Computed values

- SiHCl2* on Si-terminated tetragonal WSi2(112) with O* preadsorbed at 12.9 nm⁻², in-plane cell area 1.24 nm²: rev-vdW-DF2 (remark: the surface itself rearranges; may include a further rebuilding of the surface) shortest adsorbate-surface Si-Si bond length 2.38 Å, shortest Cl–Si bond length between adsorbate and surface 2.44 Å, largest Cl-Si bond length inside the adsorbate 2.19 Å, internal Si-H bond length of the adsorbate 1.49 Å
- SiCl2 adsorbed on Ru/Si-terminated CsCl-type RuSi(110) precovered with 14.4 Si per nm², in-plane cell area 0.97 nm²: rev-vdW-DF2 (remark: the surface itself rearranges) shortest adsorbate-surface Si-Si bond length 2.32 Å, internal Cl-Si bond length of the adsorbate 2.08 Å
- SiH3SiH2SiH2 adsorbate on Ni/Si-terminated NiSi(111) with a preadsorbed iPr-amd density of 1.3 nm⁻², 1.54 nm² cell, iPr-amd: N,N'-diisopropylacetamidinate: rev-vdW-DF2 shortest adsorbate-surface Si-Si bond length 2.30 Å, shortest Si–Ni bond length between adsorbate and surface 2.58 Å, shortest H–Ni bond length between adsorbate and surface 1.77 Å, largest Si-H bond length inside the adsorbate 1.58 Å, longest Si-Si bond length in the adsorbate 2.36 Å